{"compound": "gas-phase dissociative ionization e⁻ + BH3(thf) → BH2(thf) + H⁺ + 2 e⁻", "system": "thf: tetrahydrofuran", "method": "r²SCAN-D4//ωB97X-D3(BJ)", "remark": "not checked against measurements", "thermochemical threshold at 0 K [eV]": 17.70}
{"compound": "quartz (SiO₂)", "space_group": "P3₂21, No. 154", "system": "v_Si-Hᵢ associate, charge +1, spin 1, about C1 symmetry, nucleus: Si with 4 O at 1.57 to 1.80 Å, part of the defect, 3.48 Å from the atom with the most spin", "method": "HSE", "remark": "the isotropic part lacks core polarization", "²⁹Si A-tensor principal component of least magnitude [MHz]": 0.53, "median-magnitude eigenvalue of A(²⁹Si) [MHz]": 0.57, "²⁹Si principal hyperfine coupling constant of largest magnitude [MHz]": -0.77}
{"compound": "fcc Ir", "space_group": "Fm-3m", "system": "interstitial C, in the lowest form on its migration path", "method": "RPBE", "remark": "the same calculation in PBEsol missed its lab check", "principal value of the isotropic elastic dipole tensor, P (positive = expansive) [eV]": 17.4}
{"compound": "gaseous Ru(CO)3(PF3)⁺", "system": "doublet, cation of: tricarbonyl(trifluorophosphine)ruthenium", "method": "ωB97X-D3(BJ)", "zero-point energy [eV]": 0.988}
{"compound": "Ga on Al's site near the interface of amorphous Al2O3 on amorphous InGaZnO4", "system": "0.5 Å into the amorphous Al2O3 from interface 1, at a site bonded to 4 O", "method": "HSE", "remark": "one site in one model", "integrated spin density in charge state 0 [μ_B]": 0.00, "d_min of the Ga atom (bond to O, q = 0) [Å]": 1.773, "IAO charge of the Ga atom, charge state 0 [e]": 1.16}
{"compound": "the gas-phase dissociative ionization e⁻ + Zr(O)H2 → ZrH2 + O⁺ + 2 e⁻", "method": "ωB97M-V//ωB97X-D3(BJ)", "remark": "not checked against measurements", "thermochemical threshold at 0 K [eV]": 21.64}
{"compound": "4H-SiC", "system": "O_C-P_C associate, 4H polytype, charge +1, on the C site with 4 Si at 1.89 Å, atom: O with 2 Si at 1.68 to 1.69 Å, part of the defect", "method": "HSE06 ΔSCF on r²SCAN geometries", "remark": "such values missed their lab check", "O 1s BE shift referenced to the oxygen-on-carbon defect with charge +2 [eV]": -2.31}
{"compound": "the Σ3 (111)[1-10] symmetric tilt grain boundary (coherent twin) in fcc Rh", "method": "LAK + Landauer transport", "remark": "the same calculation in r2SCAN missed its lab check", "resistance-area product [fΩ m²]": 0.0671, "mean probability of electron backscattering at the interface [%]": 13.0, "ballistic Landauer conductance per unit area [×10¹⁵ S/m²]": 1.945}
{"compound": "In-Ga-Zn oxide (amorphous, 3:2:1 metal atomic ratio)", "system": "O atom (bonded to 1 In, 1 Ga and 1 Zn at 1.81 to 2.07 Å), no defects, quench #2", "method": "r²SCAN", "remark": "such values missed their lab check; a learned potential made the glass", "nuclear quadrupole coupling constant C_Q of ¹⁷O [MHz]": 3.90, "asymmetry η_Q of the quadrupole coupling tensor": 0.65}
{"compound": "Si(100)-(2×1), with one F on each dimer atom", "system": "C atom (in C2H5; bonded to 3 H and C) of reacted GaEt3 (split into C4H10FGa (with F from the slab, with no bond to the surface) and C2H5 (on Si)), coverage 0.85 per nm²", "method": "r²SCAN+rVV10", "remark": "other products may be lower", "d_C-H [Å]": 1.09, "length of the C–C bond [Å]": 1.53, "height z (z = 0 at the top heavy atom of the adsorbate-free surface) [Å]": 1.3}
{"compound": "PSG with a cation fraction P/(P + Si) of 1/9 (model Si₃₂P₄O₇₄)", "system": "one CO molecule, at the minimum-energy site of one simulation cell, centre 3.05 Å from the closest atom of the guest-free glass, closest contact O···O = 3.08 Å", "method": "PBE0-D3(BJ) on r²SCAN+rVV10 geometries", "remark": "not checked against measurements; the glass is a bond-switching model", "ΔE_sol (free gas → dissolved state, negative if exothermic) [eV]": -0.30}
{"compound": "dissociation of adsorbed CH₃CH₂OH into adsorbed CH₃CH₂O and H on W(110)", "method": "harmonic transition-state theory on optB88-vdW//rev-vdW-DF2", "remark": "the same calculation in rev-vdW-DF2 missed its lab check on barriers", "200 °C forward rate constant, log10(k/s⁻¹)": 10.4, "300 °C forward rate constant, log10(k/s⁻¹)": 10.8, "400 °C forward rate constant, log10(k/s⁻¹)": 11.1, "log10 of the reverse rate constant in s⁻¹ at 300 °C, per site at unit coverages": -2.5, "log10 of the reaction probability per incident gas molecule at 300 °C": 0.0}
{"compound": "gas-phase reaction Al(C2H5)2(CH3) → Al(C2H5)(CH2)(CH3) + CH3", "method": "RPBE//PBE0-D3(BJ)", "remark": "not checked against measurements", "ΔH_rxn at 298 K [kJ mol⁻¹]": 307.4}
{"compound": "gas-phase dissociative electron attachment e⁻ + SnMe3(OH) → SnMe2(OH) + CH3⁻", "method": "ωB97M-V//ωB97X-D3(BJ)", "remark": "not checked against measurements", "thermochemical threshold at 0 K [eV]": 2.88}
{"compound": "gas-phase reaction CH3C(O)OH + Si(OCH3)(OSiH3)3 → Si(OH)(OSiH3)3 + CH3OC(CH3)O", "system": "second reactant: a molecular model of a methoxy group; surface modeled: silica", "method": "ωB97X-D3(BJ)", "newly formed H–O bond distance in product 1 [Å]": 0.96, "Mayer bond index for the H-O bond formed in the first product": 0.93, "newly formed C–O bond distance in product 2 [Å]": 1.43, "Mayer bond index for the C-O bond formed in the second product": 0.89, "Hirshfeld charge of the reaction-site C atom in the second product [e]": -0.03}
{"compound": "(2×2) reconstruction of clean GaAs(111)B", "system": "reaction Ga(CH3)3(g) → Ga(CH3)2* + CH3* (dissociative adsorption) at two atoms of one trimer (bare As and bare As), A = 1.66 nm² per surface cell", "method": "ωB97M-V//r²SCAN+rVV10", "remark": "r2SCAN+rVV10 missed its lab check on barriers; other bonds change too", "reverse activation energy [eV]": 0.82}
{"compound": "aqueous half-reaction [MoOF2(OH)3]²⁻ + H⁺ + e⁻ ⇌ [MoF2(OH)4]²⁻", "method": "LC-ωPBE-D3(BJ)/SMD//B3LYP-D4 with no outer waters", "remark": "the same calculation in ωB97M-V/SMD missed its lab check; the method's mean absolute error on like measurements is 0.44 V", "standard redox potential (vs. SHE) [V]": -0.21}
{"compound": "hexagonal GaN", "space_group": "P6₃mc, No. 186", "system": "Frank–Shockley partial dislocation, Burgers vector 1/6⟨2-203⟩, line along ⟨11-20⟩, fault plane (0001), core structure: 5/7 ring, with every atom fourfold, dipole array with cores 16 Å apart", "method": "HSE06 on r²SCAN geometries", "remark": "not checked against measurements", "total energy per unit length of dislocation line, E_core + E_el + E_SF, Ga/N core average [eV/Å]": 2.105}
{"compound": "orthorhombic Lu₂ReC₂", "space_group": "Pnma, No. 62", "system": "geometry optimized at the r²SCAN level, axis convention b < a < c", "method": "LAK", "G/A (ballistic) across (001) [×10¹⁵ S/m²]": 0.239, "G/A (ballistic) across (100) [×10¹⁵ S/m²]": 0.310, "G/A (ballistic) across (010) [×10¹⁵ S/m²]": 0.319, "G/A (ballistic) across (110) [×10¹⁵ S/m²]": 0.333, "G/A (ballistic) across (101) [×10¹⁵ S/m²]": 0.280, "G/A (ballistic) across (011) [×10¹⁵ S/m²]": 0.328}
{"compound": "cubic BAs", "space_group": "F-43m", "system": "interstitial Al, charge +1", "method": "GGA-PBEsol", "remark": "rough, as its electronic state depends on the k-points", "shortest Al–B distance around Al (×4) [Å]": 2.11, "shortest Al–As distance around Al (×6) [Å]": 2.53}
{"compound": "amorphous InGaZnO4 of low density (5.53 g/cm³)", "system": "Zn atom (neighbours O at 1.89, 1.99, 2.03 and 2.12 Å; nearest metal Ga at 2.61 Å; 2.71 Å from the defect) at interstitial H (charge 0; as H on metal; nearest metals Zn at 1.7 Å, In at 2.4 Å, Zn at 2.7 Å, Zn at 3.0 Å and Zn at 3.8 Å)", "method": "HSE06 on r²SCAN geometries", "remark": "a learned potential made the glass; the structure isn't a minimum in HSE06; the isotropic part lacks core polarization; this form is never the stable one in HSE06", "⁶⁷Zn Fermi contact coupling constant [MHz]": -10.6, "⁶⁷Zn hyperfine tensor eigenvalue closest to zero [MHz]": -10.0, "⁶⁷Zn HFC tensor principal value of intermediate magnitude [MHz]": -10.7, "⁶⁷Zn hyperfine tensor eigenvalue of greatest magnitude [MHz]": -11.1}
{"compound": "single Rh atom on freestanding graphene with a divacancy whose 4 edge carbons each bind a single H", "system": "at the top of the penetration barrier", "method": "r²SCAN+rVV10", "atom-to-midplane distance of the sheet [Å]": 1.07, "Q_B(Rh) [e]": 0.33, "Hirshfeld magnetic moment of Rh [μ_B]": 0.35, "total spin moment of the cell [μ_B]": 1, "shortest Rh-H distance [Å]": 1.79, "shortest Rh-C distance [Å]": 2.01}
{"compound": "amorphous Ga2O3", "system": "H on metal at an O vacancy holding two H (charge +2)", "method": "LAK on r²SCAN geometries", "remark": "such values missed their lab check, which had only other elements; a learned potential made the glass", "²H quadrupole coupling e²qQ/h (C_Q), average magnitude over 4 sites [MHz]": 0.074, "smallest absolute ²H quadrupole coupling constant C_Q among 4 sites [MHz]": 0.060, "unsigned quadrupolar coupling C_Q of the ²H nucleus, greatest value among 4 sites [MHz]": 0.089, "1σ spread in the magnitude of C_Q(²H) across 4 sites [MHz]": 0.016}
{"compound": "hydroxylated monoclinic HfO₂(1̄11) with 2.3 terminal and 2.3 bridging OH/nm²", "system": "reaction O-H* + Hf(NMe2)4 → O-Hf(NMe2)3* + HNMe2 (first ligand exchange), A = 1.31 nm² per surface cell", "method": "HSE06-D3(BJ)//r²SCAN+rVV10", "remark": "r2SCAN+rVV10 missed its lab check on barriers", "activation energy from the adsorbed state [eV]": 0.06, "ΔE_TS with reactants at infinite separation as reference [eV]": -3.09, "reverse activation barrier measured from the adsorbed final state [eV]": 0.35}
{"compound": "gaseous Ru(O)H⁻", "system": "triplet, anion of: hydridooxoruthenium", "method": "B2GP-PLYP-D3(BJ)//ωB97X-D3(BJ)", "remark": "a ground state's spin is unsure; spin-contaminated", "ΔE_elec (quintet − triplet) [eV]": 0.14}
{"compound": "Al(CH₃)₃Br adsorbed on the Mo(111) surface", "method": "rev-vdW-DF2", "remark": "some starts fell apart, so it may be short-lived", "shortest Br–Mo bond length between adsorbate and surface [Å]": 2.64, "shortest C–Mo bond length between adsorbate and surface [Å]": 2.49, "shortest H–Mo bond length between adsorbate and surface [Å]": 2.09, "aluminum–bromine bond length in the adsorbate [Å]": 2.55, "longest intra-adsorbate Al-C bond length [Å]": 2.02}
{"compound": "F at the asymmetric 60° grain boundary (-9 3 4)/(-5 -1 20) in C11b MoSi2", "system": "lowest-energy structure located, 3.32 solutes per nm²", "method": "PBEsol + Landauer transport", "remark": "the same calculation in r2SCAN missed its lab check on pure metals' clean boundaries; the solute changed the boundary's structure; a lower structure may exist; sensitive to the cell, as the crystal has few channels", "solute-induced increase in specific grain boundary resistance [fΩ m²]": 34.1, "resistance-area product [fΩ m²]": 52.6, "electron reflection coefficient R (mean), (9̄ 3 4) side incidence [%]": 87.0, "electron reflection coefficient R (mean), (5̄ 1̄ 20) side incidence [%]": 89.3, "ballistic Landauer conductance per unit area [×10¹⁵ S/m²]": 0.01676}
{"compound": "NH₂/NH-terminated β-Si₃N₄(0001) (6.0 NH₂ nm⁻², 6.0 NH nm⁻²)", "system": "band of the rock of NH2 bonded to Si (the higher in wavenumber of 2 such; 4 modes per cell) at the reacting site after the step N-H* + MoF6 → N-MoF5* + HF, in-plane cell area of 1.5 nm²", "method": "r²SCAN+rVV10", "remark": "such values missed their lab check in r2SCAN+rVV10; the product may have lower forms", "harmonic wavenumber of the lowest mode in the band [cm^-1]": 845, "highest harmonic frequency in the band [cm^-1]": 907, "ω_harm for an E-field along the surface normal [cm^-1]": 894, "ν̃_harm for in-plane polarised light [cm^-1]": 884}
{"compound": "bare a-Al₂O₃ slab", "system": "ligand transfer O* + CCl4 → O-CCl3* + Cl*, which hands Cl to a top Al atom (originally bonded to 3 O), surface area of 1.11 nm² per cell", "method": "r²SCAN+rVV10", "remark": "one patch of a glass that a learned potential made", "zero-point energy contribution to the activation energy from the adsorbed state [eV]": -0.01, "ZPVE correction to the saddle-point energy relative to isolated reactants [eV]": 0.01, "zero-point energy contribution to the adsorption energy prior to reaction [eV]": 0.02, "zero-point energy correction to the reaction energy, from separated reactants to product [eV]": 0.04}
{"compound": "isolated slab with 3 metal-atom layers built from bulk ferroelectric Pca21 ZrO₂ in the (111) orientation", "system": "1 O²⁻ relocated to the positive face from the negative face for every 92 Å², 1 by 2 surface cell, polar direction parallel to c", "method": "one-shot HSE06 on r²SCAN+rVV10 orbitals and geometries", "remark": "this method missed its lab check; the k-mesh can miss a band edge", "E_vac − E_VBM(bulk) at the positive polar surface [eV]": 7.97, "ionization energy from the bulk VBM at the negative polar surface [eV]": 7.85}
{"compound": "reaction AlH2(Cp)* → AlH2* + (Cp)* on Al-terminated γ-TiAl(110)", "method": "optB88-vdW//rev-vdW-DF2", "remark": "the same calculation in rev-vdW-DF2 missed its lab check", "saddle-point energy with respect to the gaseous reactant [eV]": -1.46}
{"compound": "BF(g) + e⁻ → B⁻(g) + F(g)", "method": "B2GP-PLYP-D3(BJ)//ωB97X-D3(BJ)", "remark": "not checked against measurements", "thermochemical threshold at 0 K [eV]": 7.49}